O₃SiSn [R-3, No. 148], valence-band holes by HSE06+SOC => S at carrier concentration 1e+18 cm⁻³ and T = 300 K 384 μV K⁻¹, S at carrier concentration 1e+19 cm⁻³ and T = 300 K 195 μV K⁻¹, S at carrier concentration 1e+20 cm⁻³ and T = 300 K 60 μV K⁻¹
ordered Mg₀.₅Hg₀.₂₅Zn₀.₂₅Se [I-42m, No. 121], n-type conduction by r2SCAN+SOC => S at carrier concentration 1e+18 cm⁻³ and T = 300 K -259 μV K⁻¹, S at carrier concentration 1e+19 cm⁻³ and T = 300 K -98 μV K⁻¹, S at carrier concentration 1e+20 cm⁻³ and T = 300 K -27 μV K⁻¹
SbTe [P-3m1], electrons by HSE06+SOC => S at carrier concentration 1e+18 cm⁻³ and T = 300 K 79 μV K⁻¹, S at carrier concentration 1e+19 cm⁻³ and T = 300 K 58 μV K⁻¹, S at carrier concentration 1e+20 cm⁻³ and T = 300 K -32 μV K⁻¹, S at carrier concentration 1e+21 cm⁻³ and T = 300 K -38 μV K⁻¹
Sr3Zn2P4 [C2/m], holes by HSE06+SOC => S at carrier concentration 1e+18 cm⁻³ and T = 300 K 415 μV K⁻¹, S at carrier concentration 1e+19 cm⁻³ and T = 300 K 238 μV K⁻¹, S at carrier concentration 1e+20 cm⁻³ and T = 300 K 80 μV K⁻¹
FeSbS [P21/c], electrons by r2SCAN+SOC (remark: The undoped crystal's own electrons and holes change the coefficient by 10 μV/K or more up to 10¹⁸ per cm³ at 600 K and up to 10²⁰ at 900 K, and the second set's often at heavier doping and lower temperature too. Those values hang on the gap, and on giving electrons and holes the same relaxation time. r2SCAN usually makes a gap too narrow) => S at carrier concentration 1e+18 cm⁻³ and T = 300 K -760 μV K⁻¹, S at carrier concentration 1e+19 cm⁻³ and T = 300 K -562 μV K⁻¹, S at carrier concentration 1e+20 cm⁻³ and T = 300 K -365 μV K⁻¹, S at carrier concentration 1e+21 cm⁻³ and T = 300 K -180 μV K⁻¹
PbTiO4 [I41md], electrons by r2SCAN+SOC => S at carrier concentration 1e+18 cm⁻³ and T = 300 K -473 μV K⁻¹, S at carrier concentration 1e+19 cm⁻³ and T = 300 K -281 μV K⁻¹, S at carrier concentration 1e+20 cm⁻³ and T = 300 K -117 μV K⁻¹, S at carrier concentration 1e+21 cm⁻³ and T = 300 K -35 μV K⁻¹
huntite-type B₄Ga₃O₁₂Y, n-type conduction by r2SCAN+SOC => S at carrier concentration 1e+18 cm⁻³ and T = 300 K -434 μV K⁻¹, S at carrier concentration 1e+19 cm⁻³ and T = 300 K -244 μV K⁻¹, S at carrier concentration 1e+20 cm⁻³ and T = 300 K -120 μV K⁻¹, S at carrier concentration 1e+21 cm⁻³ and T = 300 K -50 μV K⁻¹
Li4UO5 [I4/m], electrons by r2SCAN+SOC (remark: The electrons are so heavy that they may hop rather than move in bands, which the calculation assumes) => S at carrier concentration 1e+18 cm⁻³ and T = 300 K -846 μV K⁻¹, S at carrier concentration 1e+19 cm⁻³ and T = 300 K -648 μV K⁻¹, S at carrier concentration 1e+20 cm⁻³ and T = 300 K -449 μV K⁻¹, S at carrier concentration 1e+21 cm⁻³ and T = 300 K -247 μV K⁻¹